Computed values

Task: estimate the r2SCAN result for LiRuAs (P-62m, hexagonal).
Answer: average volume per atom 14.2 Å3/atom

Task: estimate the rSCAN result for HgPb2Br4 (C2/m, monoclinic) (remark: doubtful: it includes the strain energy of another functional's geometry).
Answer: ΔEf -0.96 eV atom⁻¹

Task: estimate the r2SCAN+SOC result for Al2Cu2S2TeSe (Cm, monoclinic) (remark: doubtful).
Answer: hole conductivity effective mass (directional harmonic mean) 0.396 m0

Task: estimate the MS1 result for zinc-blende MgSe (F-43m) (-1.5% biaxial strain in the (110) plane).
Answer: average volume per atom 26.1 Å3/atom

Task: estimate the r2SCAN result for AlInGa2As3Sb (Amm2) (+3% biaxial strain in the (001) plane).
Answer: average volume per atom 26.5 Å3/atom

Q: What does r2SCAN give for ordered Cd0.5Zn0.5Te (P3m1, trigonal)?
A: The average volume per atom is 31.9 Å3/atom.

Q: What does PBEsol give for AlVO4 (F-43m, cubic)?
A: The calculated minimum direct band gap is 3.565 eV.

Task: estimate the BLYP result for hcp Au (P63/mmc, hexagonal).
Answer: DOS within ~0.2 eV of EF 0.298 states/eV per atom

Q: What does HSE06 give for sinoite (Si2N2O) (-1% uniaxial strain along [001])?
A: The calculated minimum direct band gap is 6.635 eV.

Task: estimate the vdW-DF-C09 result for SrCu2O3 (Cmmm, orthorhombic) (at 10 GPa).
Answer: DOS within ~0.4 eV of EF 0.305 states/eV per atom

Q: What does PBEsol give for LaSn2 (I41/amd)?
A: The ΔEf is -0.60 eV atom⁻¹.

Task: estimate the PET-MAD-S 1.6 (machine-learned potential) result for Li2Sc2Se3Te (C2).
Answer: average volume per atom 28.2 Å3/atom

Task: estimate the r2SCAN result for PdAg2 (P-3m1).
Answer: ΔEf -0.06 eV atom⁻¹

Task: estimate the HSE06+BSE result for ordered Hf0.25Zr0.75O2 (C222, orthorhombic) (on the lattice of HfTi3O8).
Answer: refractive index n at 589 nm with electron-hole interaction 2.069

Q: What does PET-OMat-S (machine-learned potential) give for CoInSi (P21/m, monoclinic) (+3% biaxial strain in the (010) plane, other dimensions held) (remark: without LO-TO splitting)?
A: The maximum zone-center phonon frequency (no LO-TO splitting) is 361 cm-1.

Task: estimate the TASK result for Ca3Se2Te (P-3m1, trigonal) (at 2 GPa).
Answer: calculated minimum direct band gap 3.502 eV

Task: estimate the PBEsol result for KTlAgTaSe4 (I222, orthorhombic) (on the lattice of KTlInTaSe4).
Answer: lowest zone-centre optic mode frequency (negative when imaginary) -60.87 cm-1

Task: estimate the PBEsol result for Z phase (TaCrN) (+1.5% biaxial strain in the (001) plane).
Answer: lowest zone-centre optic mode frequency (negative when imaginary) 104.5 cm-1

Task: estimate the r2SCAN+D3(BJ) result for HfZr3S2Se4Te2 (Cm, monoclinic) (remark: doubtful: the gap is so narrow that the bands may be crossed or inverted).
Answer: calculated Eg 0.07 eV

Task: estimate the BEEF-vdW result for Na2ThBr6 (P-31m).
Answer: C33 13.93 GPa, C44 2.58 GPa and νH 0.285

Q: What does SCAN+rVV10 give for TiIrRhIn (I-4m2) (-1% biaxial strain in the (001) plane)?
A: The DOS within ~0.2 eV of EF is 0.274 states/eV per atom, the average vF is 7.073 10⁵ m/s, the E_strained − E_unstrained is 3.373 meV atom⁻¹ and the mean in-plane stress σ∥ (positive = tensile) is -3.032 GPa.

Q: What does PET-OMAD-S (machine-learned potential) give for Y3Tl3ZrTe8 (R-3m, rhombohedral)?
A: The average volume per atom is 33.9 Å3/atom.

Q: What does HSE06 give for InGaAl2N4 (C2/m) (at 12 GPa)?
A: The unit-cell parameter a is 9.837 angstrom, the cell parameter along the b axis is 2.948 angstrom, the length of lattice vector c is 5.136 angstrom, the D_calc is 6.670 g/cc, the ⟨dNN⟩ is 2.024 angstrom and the smallest first-neighbour distance of nitrogen is 1.982 angstrom.

Task: estimate the PET-OMat-S (machine-learned potential) result for InGa4Al3N8 (R3m, rhombohedral).
Answer: isotropic shear modulus μ (Hill approximation) 102.0 GPa, polycrystalline Young's modulus (Hill) 254.1 GPa, C11 323.9 GPa, C12 94.07 GPa, C13 71.99 GPa and C33 371.8 GPa

Q: What does PBEsol give for rhombohedral perovskite LaGaO3 (at 10 GPa)?
A: The lowest zone-centre optic mode frequency (negative when imaginary) is 16.89 cm-1.

Task: estimate the r2SCAN result for Na2TlPS4 (I-42m, tetragonal).
Answer: average volume per atom 25.0 Å3/atom

Q: What does MACE-MPA-0 (machine-learned potential) give for ordered AlAs0.4Sb0.6 (R3m, rhombohedral) (remark: without LO-TO splitting)?
A: The maximum zone-center phonon frequency (no LO-TO splitting) is 327 cm-1.

Task: estimate the HSE12 result for PdNi2Al (P4/mmm, tetragonal) (remark: doubtful: the cell isn't fully relaxed).
Answer: DOS within ~0.2 eV of EF 0.312 states/eV per atom, spin polarization P close to the Fermi level -42.43 % and max. atomic spin moment ms 0.648 Bohr magnetons

Q: What does r2SCAN+rVV10 give for Fe2InPb (Imm2, orthorhombic)?
A: The DOS within ~0.4 eV of EF is 0.506 states/eV per atom, the spin polarization P close to the Fermi level is -24.75 % and the max. atomic spin moment ms is 2.737 Bohr magnetons.

Q: What does r2SCAN give for SrPbS2 (P4/mmm, tetragonal)?
A: The calculated Eg is 1.22 eV.

Q: What does PET-OMAD-S (machine-learned potential) give for Sc6Al2CN (Fm-3m, cubic) (+1.2% uniaxial strain along [111])?
A: The average volume per atom is 17.4 Å3/atom.

Q: What does PBEsol give for BaMgCu2P2 (P-3m1) (+0.5% biaxial strain in the (11-20) plane)?
A: The average volume per atom is 18.3 Å3/atom.